Calculations on neutral arsenic on the aluminum site (AsAl) (site 2 of 5) in Al5NAs4 (Cm) (pure-element reservoirs, 50-atom supercell) with PET-OMAD-S (machine-learned potential) yield a formation energy of 1.82 eV. With PBEsol, we obtain for a neutral aluminum vacancy defect (VAl) (site 2 of 5) in Ru2Co2PtAl5 (P4mm) (pure-element reservoirs, 40-atom supercell) a formation energy of 4.03 eV. With LDA, we obtain for MgNiO3 (001) (Pnma) (7.3 Å slab) a density of states N(E) averaged over approximately EF ± 0.2 eV of 0.521 states/eV per atom. With r2SCAN, we obtain for oxygen on the nitrogen site (ON) in Ti4C3N (Pm-3m) (1 out of 4) (remark: doubtful) a substitution energy E_sub of -2.01 eV. Calculations on hafnium on the tantalum site (HfTa) in Ta2W2O11 (R-3m) (1 out of 4) with HSE06+D3(BJ) yield a calculated maximum gap around the Fermi energy of 3.837 eV, a calculated HOMO-LUMO gap of 0.000 eV, a net spin magnetisation per cell of 1 Bohr magnetons and a max. atomic spin moment ms of 0.319 Bohr magnetons. With r2SCAN+rVV10, we obtain for a neutral hafnium vacancy defect (VHf) in HfFe2Ge (Fm-3m) (pure-element reservoirs, 32-atom supercell) (remark: doubtful: it includes the strain energy of another functional's geometry) a formation energy of 2.22 eV. Calculations on neutral hydrogen at an interstitial site (H_i) in Y2RuCoSi2 (P-4m2) (pure-element reservoirs, 24-atom supercell) with LDA (remark: doubtful: it includes the strain energy of another functional's geometry) yield a formation energy of -0.90 eV. Calculations on GaAl2AsSb2 (Cm) with rSCAN yield a directionally averaged hole effective mass (harmonic mean) of 0.179 m_0. Calculations on SrCuBi (P4/nmm) with PET-OMat-S (machine-learned potential) yield a single-crystal elastic constant C44 of 19.92 GPa and a VRH Poisson's ratio of 0.267. With TM, we obtain for the (001) surface of MgZrSn (P4/nmm) (7.8 Å film) a density of states N(E) averaged over approximately EF ± 0.2 eV of 0.842 states/eV per atom. Calculations on NbRhP (Pnma) with optB86b-vdW yield a density of states N(E) averaged over approximately EF ± 0.4 eV of 0.627 states/eV per atom. Calculations on a neutral Zn vacancy (site 6 of 7) in MgZn7S7Te (P1) (32-atom cell) with r2SCAN+D3(BJ) (remark: doubtful: the moment doesn't fit the electron count, so bands are partly filled on this k-mesh) yield a calculated maximum gap around the Fermi energy of 2.119 eV and a calculated HOMO-LUMO gap of 0.000 eV. Calculations on Sb substituting for Mn in In2MnZnF6 (Fm-3m) (1 in 4) with PBEsol+DMFT yield a largest long-lived d-shell local moment in the paramagnetic state of 4.914 Bohr magnetons and a largest equal-time local magnetic moment of any d shell of 4.922 Bohr magnetons. With PBEsol, we obtain for the (10-11) surface of MgNi4P2 (R-3m) (9.7 Å film) a surface energy γ of 1.67 J m⁻². Calculations on Ge2Si3C2 (Cm) with HSE06 yield a density of states N(E) averaged over approximately EF ± 0.4 eV of 0.098 states/eV per atom. With r2SCAN, we obtain for the (010) surface of Sr2AuIn3 (Cm) (7.3 Å film) a density of states N(E) averaged over approximately EF ± 0.2 eV of 0.669 states/eV per atom. Calculations on neutral copper on the zirconium site (CuZr) in ZrCu4Zn (F-43m) (pure-element reservoirs, 24-atom supercell) with PBEsol yield a formation energy of 1.77 eV. Calculations on Ti6CoSe2 (10-10) (P-62m) (17.8 Å slab) with r2SCAN yield a work function Φ of 3.39 eV. Calculations on V substituting for Ti (site 1 of 3) in Ti5Mo2C7 (R-3m) (20% V) with r2SCAN yield an a of 3.042 Å, a c of 52.45 Å, a ⟨dNN⟩ (dopant site, 6-fold coordination) of 2.105 Å and a volumetric strain based on volume per atom of -1.669 %. With PBEsol, we obtain for In4AsSb3 (010) (C2/m) (8.3 Å slab) a work function Φ of 4.63 eV. With PET-OMAD-S (machine-learned potential), we obtain for Au7In6Sb2 (10-10) (P-3m1) (7.9 Å slab) a surface energy γ of 0.63 J m⁻². With r2SCAN, we obtain for silicon on the gallium site (SiGa) (11-fold site) in TiIrGa5 (P4/mmm) (with 10% silicon) a density of states N(E) averaged over approximately EF ± 0.4 eV of 0.403 states/eV per atom. With HSE06, we obtain for antimony on the tin site (SbSn) in SrSnF6 (P312) (1 out of 6) an a of 5.572 Å, a c of 5.305 Å, a ⟨dNN⟩ (dopant site, 6-fold coordination) of 2.033 Å and a volumetric strain based on volume per atom of 0.771 %. Calculations on Pt4NiCu4 (I4/mmm) with HSE06 yield a calculated energy band gap of 0.00 eV.